First-principles data

| crystal | case | theory | remark | result |
|---|---|---|---|---|
| TiO2:B (anatase, 3 B_Ti and 1 B_int in 16 formula units) | lowest arrangement found, stress-free, space group P1 | r2SCAN+rVV10 | not checked against measurements | ECN of B 3.2; greatest distance of any O atom from its ideal site 0.89 angstrom |
| a single Ni adatom on bare β-Mo2N(001) | - | transition-state theory on r2SCAN+rVV10 with rev-vdW-DF2's prefactor | this method missed its lab check on barriers; the slab's magnetism may be an artefact | site-to-site jump frequency per path along the easiest direction at 25 °C 1.5e-05 s⁻¹; site-to-site jump frequency per path along the easiest direction at 100 °C 0.040 s⁻¹; site-to-site jump frequency per path along the easiest direction at 250 °C 330 s⁻¹; site-to-site jump frequency per path along the easiest direction at 400 °C 49000 s⁻¹ |